r2SCAN meta-GGA run on CoBe3 (space group I4/mmm), (112) surface finished: surface energy = 2.57 J/m2
r2SCAN meta-GGA run on (31-1)-oriented TlAgHgSe3 surface (space group Cm, No. 8) finished: surface energy = 0.25 J/m2
r2SCAN meta-GGA run on (01-1)-oriented Zn8In7BP8S8 surface (space group P1, No. 1) finished: surface energy = 0.75 J/m2
r²SCAN+D4 run on (061)-oriented YAlC surface (space group Cmcm, No. 63) finished: surface energy = 1.50 J/m2
r2SCAN meta-GGA run on (102)-oriented YZrRu2 surface (space group P4/mmm, No. 123) finished: surface energy = 2.05 J/m2
r2SCAN meta-GGA run on (10-12)-oriented Sc4SiN3 surface (space group P6_3/mmc, No. 194) finished: surface energy = 1.86 J/m2
r2SCAN meta-GGA run on ThMg16Al12 (space group I-43m), (100) surface finished: surface energy = 0.79 J/m2
r2SCAN meta-GGA run on (100)-oriented ordered Hg0.25Zn0.75Te surface (space group Pmn2_1, No. 31) finished: surface energy = 0.22 J/m2